* K2SnSi3O9·H2O [P21/c]: r²SCAN electron density-of-states effective mass 0.50 m0, m*_DOS,h 8.20 m0, minimum CB to CB+1 separation ΔE_min around the CBM 0.79 eV, electron effective mass in the lightest direction 0.46 m0, maximum directional electron effective mass 0.54 m0, energy of the lowest opposite-spin conduction state above the conduction band minimum 0.00 eV
* CdZnInOF5 [Cmmm]: r2SCAN+rVV10 electron density-of-states effective mass 0.38 m0, m*_DOS,h 4.31 m0, minimum CB to CB+1 separation ΔE_min around the CBM 2.05 eV, electron effective mass in the lightest direction 0.36 m0, maximum directional electron effective mass 0.42 m0, energy of the lowest opposite-spin conduction state above the conduction band minimum 0.00 eV
* Ni2Zr3S6 [R3]: r2SCAN+rVV10, without spin-orbit coupling, at 300 K electron density-of-states effective mass 2.76 m0, m*_DOS,h 0.69 m0
* CuSi2P3 [P31]: r2SCAN+rVV10, without spin-orbit coupling, at 300 K electron density-of-states effective mass 1.93 m0, m*_DOS,h 0.60 m0
* BaCa2MgCd5AsP5 [Cm]: r²SCAN electron density-of-states effective mass 0.14 m0, m*_DOS,h 0.77 m0, minimum CB to CB+1 separation ΔE_min around the CBM 0.24 eV, electron effective mass in the lightest direction 0.14 m0, maximum directional electron effective mass 0.17 m0, energy of the lowest opposite-spin conduction state above the conduction band minimum 0.00 eV
* BiAsO3 [P213]: a calculation of effective masses (r2SCAN on HSE06's structure, without spin-orbit coupling) electron density-of-states effective mass 4.80 m0, m*_DOS,h 14.60 m0, avg. mh* 6.84 m0, minimum CB to CB+1 separation ΔE_min around the CBM 0.00 eV, electron effective mass in the lightest direction 2.04 m0, maximum directional electron effective mass 2.04 m0
* LiGaO2 [Cm]: a calculation of effective masses (r2SCAN on HSE06's structure, without spin-orbit coupling) electron density-of-states effective mass 0.61 m0, m*_DOS,h 2.32 m0, avg. mh* 2.52 m0, minimum CB to CB+1 separation ΔE_min around the CBM 0.40 eV, electron effective mass in the lightest direction 0.37 m0, maximum directional electron effective mass 26.05 m0
* ScSnS3 [P3112]: r2SCAN, without spin-orbit coupling, at 300 K electron density-of-states effective mass 0.84 m0, m*_DOS,h 0.63 m0
* AgCl [P4/nmm]: r2SCAN+rVV10 electron density-of-states effective mass 0.28 m0, m*_DOS,h 4.83 m0, minimum CB to CB+1 separation ΔE_min around the CBM 1.82 eV, electron effective mass in the lightest direction 0.27 m0, maximum directional electron effective mass 0.31 m0, energy of the lowest opposite-spin conduction state above the conduction band minimum 0.00 eV [experiment: AgCl (Fm-3m): electron mass 0.431 m_e (polaron mass, cyclotron resonance)]
* Li5SbO5 [C2/m]: r²SCAN electron density-of-states effective mass 0.52 m0, m*_DOS,h 4.70 m0, minimum CB to CB+1 separation ΔE_min around the CBM 2.10 eV, electron effective mass in the lightest direction 0.46 m0, maximum directional electron effective mass 0.63 m0, energy of the lowest opposite-spin conduction state above the conduction band minimum 0.00 eV
* ScRhO3 [R3c]: r2SCAN+rVV10, without spin-orbit coupling, at 300 K electron density-of-states effective mass 10.10 m0, m*_DOS,h 15.39 m0
* RaAg2GeS4 [I222]: r²SCAN electron density-of-states effective mass 0.29 m0, m*_DOS,h 0.51 m0, minimum CB to CB+1 separation ΔE_min around the CBM 1.74 eV, electron effective mass in the lightest direction 0.22 m0, maximum directional electron effective mass 0.41 m0, energy of the lowest opposite-spin conduction state above the conduction band minimum 0.00 eV
* PbF2 [Fm-3m]: r²SCAN electron density-of-states effective mass 2.40 m0, m*_DOS,h 20.54 m0, minimum CB to CB+1 separation ΔE_min around the CBM 3.20 eV, electron effective mass in the lightest direction 0.75 m0, maximum directional electron effective mass 0.75 m0, energy of the lowest opposite-spin conduction state above the conduction band minimum 0.00 eV
* AlTeBr [Pbca]: a calculation of effective masses (r2SCAN on HSE06+D3's structure, without spin-orbit coupling) electron density-of-states effective mass 2.47 m0, m*_DOS,h 2.95 m0, avg. mh* 1.82 m0, minimum CB to CB+1 separation ΔE_min around the CBM 0.00 eV, electron effective mass in the lightest direction 0.50 m0, maximum directional electron effective mass 1.66 m0
* K2HfSi3O9·H2O [P212121]: r²SCAN electron density-of-states effective mass 0.52 m0, m*_DOS,h 9.48 m0, minimum CB to CB+1 separation ΔE_min around the CBM 0.66 eV, electron effective mass in the lightest direction 0.50 m0, maximum directional electron effective mass 0.54 m0, energy of the lowest opposite-spin conduction state above the conduction band minimum 0.00 eV
* Zn2InOF5 [Cmmm]: r2SCAN+rVV10 electron density-of-states effective mass 0.39 m0, m*_DOS,h 4.32 m0, minimum CB to CB+1 separation ΔE_min around the CBM 2.24 eV, electron effective mass in the lightest direction 0.38 m0, maximum directional electron effective mass 0.42 m0, energy of the lowest opposite-spin conduction state above the conduction band minimum 0.00 eV